Simulation summary

monoclinic Be2CdMgTe4 in Pc, #7 by a search for surface states (r2SCAN+rVV10) (remark: may differ on a face or cut of like energy) → calculated total in-gap energy width of surface states 0.15 eV, calculated in-gap extent of occupied surface states above the bulk VBM 0.00 eV, calculated extension of empty surface states into the gap from the conduction band edge 0.15 eV
zircon-type yttrium orthoarsenate in I41/amd, #141, face: (1 0 0), atoms: as cut by a search for surface states (r2SCAN) → calculated total in-gap energy width of surface states 0.70 eV, calculated in-gap extent of occupied surface states above the bulk VBM 0.69 eV, calculated extension of empty surface states into the gap from the conduction band edge 0.01 eV
orthorhombic AlMg7SbTe7 in Pmm2, #25, face: (1 4 2) by a search for surface states (r2SCAN+rVV10) → calculated total in-gap energy width of surface states 0.65 eV, calculated in-gap extent of occupied surface states above the bulk VBM 0.40 eV, calculated extension of empty surface states into the gap from the conduction band edge 0.25 eV
orthorhombic Be2Zn2Se3S in Pmn21, #31, face: (1 0 0) by a search for surface states (r2SCAN) → calculated total in-gap energy width of surface states 0.08 eV, calculated in-gap extent of occupied surface states above the bulk VBM 0.00 eV, calculated extension of empty surface states into the gap from the conduction band edge 0.08 eV
tetragonal GaInZnP4H4 in I-4, #82 by a search for surface states (r2SCAN) → calculated total in-gap energy width of surface states 0.24 eV, calculated in-gap extent of occupied surface states above the bulk VBM 0.24 eV, calculated extension of empty surface states into the gap from the conduction band edge 0.00 eV
trigonal Al6Be8Mg3Ge2N16 in P-3m1, #164 by a search for surface states (r2SCAN) → calculated total in-gap energy width of surface states 0.18 eV, calculated in-gap extent of occupied surface states above the bulk VBM 0.00 eV, calculated extension of empty surface states into the gap from the conduction band edge 0.18 eV
orthorhombic indium orthophosphate (InPO4) in Pnma, #62 by a search for surface states (r2SCAN) (remark: may differ on a face or cut of like energy) → calculated total in-gap energy width of surface states 0.45 eV, calculated in-gap extent of occupied surface states above the bulk VBM 0.45 eV, calculated extension of empty surface states into the gap from the conduction band edge 0.00 eV
antiperovskite Mg3SbN by a search for surface states (r2SCAN+rVV10) (remark: may differ on a face or cut of like energy) → calculated total in-gap energy width of surface states 0.04 eV, calculated in-gap extent of occupied surface states above the bulk VBM 0.00 eV, calculated extension of empty surface states into the gap from the conduction band edge 0.04 eV
triclinic Ba4Ge5Si3O20 in P1, #1 by a search for surface states (r2SCAN) (remark: a learned potential puts a cut that couldn't be used 0.34 J/m² lower) → calculated total in-gap energy width of surface states 1.46 eV, calculated in-gap extent of occupied surface states above the bulk VBM 1.03 eV, calculated extension of empty surface states into the gap from the conduction band edge 0.43 eV
monoclinic Al2ZnSiN4 in Pc, #7 by a search for surface states (r2SCAN) → calculated total in-gap energy width of surface states 1.35 eV, calculated in-gap extent of occupied surface states above the bulk VBM 0.50 eV, calculated extension of empty surface states into the gap from the conduction band edge 0.84 eV
tetragonal Be2ZnMgTe4 in I-4, #82 by a search for surface states (r2SCAN+rVV10) → calculated total in-gap energy width of surface states 0.14 eV, calculated in-gap extent of occupied surface states above the bulk VBM 0.00 eV, calculated extension of empty surface states into the gap from the conduction band edge 0.14 eV
ZnBeGeSiN4 in Pmn21 by a search for surface states (r2SCAN) → calculated total in-gap energy width of surface states 0.49 eV, calculated in-gap extent of occupied surface states above the bulk VBM 0.12 eV, calculated extension of empty surface states into the gap from the conduction band edge 0.36 eV